Computed values

| crystal | symmetry | case | method | remark | result |
|---|---|---|---|---|---|
| GaAs (F-43m) with a substitutional bismuth concentration of 1.4×10²¹ cm⁻³ (6.25% of the arsenic sublattice) | - | periodic charge-neutral doping, pristine r2SCAN lattice constants | r2SCAN | not checked against measurements | calculated energy gap change attributable purely to doping-induced lattice strain -0.178 eV |
| Sb atom occupying the B lattice site of a freestanding h-BN single layer | - | - | HSE06 | such sites, shapes and spins missed their lab check | total magnetic moment (spin only) in charge state 0 0.0 Bohr magnetons; d(Sb–N) to the nearest neighbour at q = 0 2.00 Å; atomic charge of Sb by Bader partitioning, total charge 0 1.71 e; total magnetic moment (spin only) in charge state -1 1 Bohr magnetons; d(Sb–N) to the nearest neighbour at q = -1 2.05 Å; atomic charge of Sb by Bader partitioning, total charge -1 1.12 e |
| amorphous ZrO2 on amorphous Al2O3 | - | Zr atom (bonded to 5 O at 1.97 to 2.29 Å; 2.1 Å from the defect's centre; 0.4 Å into the amorphous ZrO2 from the interface) at an O vacancy (charge 0; 0.3 Å into the amorphous Al2O3 from the interface) in a stack | r2SCAN ΔSCF on HSE06 geometries | atoms' shifts narrowly missed their lab check; one small model of the interface | Zr 3d chemical shift relative to the same atom in the absence of the defect -0.84 eV |
| free-standing TiO2 in the rutile structure (P42/mnm, (100) slab, thickness = 5 cation layers) | - | unpassivated | one-shot HSE06 on r2SCAN+rVV10 orbitals and geometries | not checked against measurements; one-shot gaps come out too wide in this compound; the k-mesh can miss a band edge | depth of the conduction band minimum below the vacuum level, averaged over both faces 4.55 eV; calculated band gap E_g (counting any surface states) 4.1 eV |
| encounter complex for gas-phase conversion of MoO2Br2 and Al(CH3)2Cl into MoO2BrCl and Al(CH3)2Br by ligand exchange | - | singlet spin state | PW6B95-D3(BJ)//ωB97X-D3(BJ) | not checked against measurements | enthalpy minus the summed enthalpies of the isolated reactants, all at 298 K -80.6 kJ mol⁻¹ |
| gas-phase reaction Ga(dmap)3 → Ga(dmap)2 + dmap | - | dmap: 1-dimethylamino-2-propoxo | r2SCAN-D4//PBE0-D3(BJ) | not checked against measurements | reaction enthalpy for bond cleavage at 298 K 349.7 kJ mol⁻¹ |
| an O vacancy near the interface of amorphous SiO2 on amorphous InGaZnO4 (model 2) | - | 3.4 Å into the amorphous InGaZnO4 from interface 2, total charge 0, reaction: the O vacancy + H2 → 2 H on its cations | HISS | one path at one site in one model; not checked against measurements | initial-state energy relative to the isolated neutral site and gas-phase H2 0.59 eV; energy at the top of the minimum-energy path relative to the unreacted neutral site and isolated H2 1.12 eV; final-state energy on the reaction path, measured from the unreacted neutral site and isolated H2 0.20 eV |
| a-SiO2 | - | one H2O molecule, at the bottleneck of one simulation cell, within a ring of 11 Si and 11 O, centered 2.18 Å from the nearest atom of the unperturbed glass, shortest contact H···O 1.71 Å | r2SCAN on r2SCAN+rVV10 geometries | the same calculation in r2SCAN+rVV10 missed its lab check on average over such films; a learned potential made the glass; a lower path may be missing; the top is approximate, as no saddle converged | activation energy for permeation, from the gas phase to the top of the easiest path through the glass 0.35 eV; bottleneck energy of the easiest diffusion path through the glass, relative to the most stable site 0.75 eV |
| Ru (ruthenium metal) | Fm-3m | 1/6[11-2](111) slip, compressed by 3% perpendicular to the plane, with the work term for that constant stress included | LDA on r2SCAN geometries | not checked against measurements | unstable stacking fault energy γ_usf with relaxation only normal to the slip plane 694 mJ/m²; generalized stacking fault energy (GSFE) at the end of the slip path, relaxed only normal to the fault plane -812 mJ/m² |
| Pt2Si | I4/mmm | Cl on Pt's site | r2SCAN | - | relaxation volume in a 216-site supercell 8.4 Å^3; distance from the point-defect atom to the closest silicon atom 2.32 Å; displacement of the Cl defect atom from its site center 0.51 Å; Bader net charge of the chlorine atom forming the defect -0.58 e |
| otherwise Cl-saturated Ge(001)(2×1) | - | reaction Si2H6(g) → SiH3* + SiH3* (dissociative adsorption) at the two atoms of one dimer (bare Ge and bare Ge), 2.56 nm² supercell | transition-state theory on HSE06-D3(BJ)//r2SCAN+rVV10 with a ωB97M-V cluster correction | r2SCAN+rVV10 missed its lab check on barriers; the saddle may be that of another motion | log10 of the reaction rate per free site in s⁻¹ from the gas at 1 Torr and 500 °C 4.4; log k (base 10, s⁻¹) referenced to the adsorbed state, T = 300 °C 8.2; log k (base 10, s⁻¹) referenced to the adsorbed state, T = 400 °C 8.9; log k (base 10, s⁻¹) referenced to the adsorbed state, T = 500 °C 9.4 |
| one tungsten atom on an unsupported 1H-phase MoSe2 monolayer with one selenium vacancy on the upper side | - | - | r2SCAN+rVV10 | this method missed its lab check | transition-state energy relative to the isolated atom, for passage through the sheet -1.21 eV; transition-state energy for passing through the sheet, relative to bulk W 7.15 eV; relative energy of the pass-through transition state (zero: adatom on pristine sheet) 0.37 eV |